InB3P3As [P3m1, trigonal]
functional: PBEsol
V/N: 15.2 A^3/atom